Calculated properties

At the DFT-r2SCAN level, LaIr3GeSi (space group P-6m2) (remark: doubtful: it includes the strain energy of another functional's geometry) shows an energy difference ΔE with respect to the P6/mmm ordered configuration of 10.00 meV per atom.